crystal & case & theory & remark & length of the shortest aluminum–fluorine bond [angstrom] & Al-F bond length (max) [angstrom] & aluminum–chlorine bond distance to the adsorbate [angstrom] \\
\hline
fluorinated α-Al2O3(1-102) with 8.2 terminal and 8.2 bridging F per nm² & surface Al atom (bonded to 3 F, and to Cl of the adsorbate; 0.4 Å above the adsorbate-free surface's top heavy atom) beside reacted HfCl4 (split into Cl3Hf (on F) and Cl (on Al)), adsorbed at an areal density of 0.82/nm² & r2SCAN+rVV10 & the surface is metastable, as it has a lower form; other products may be lower & 1.63 & 1.90 & 2.04 \\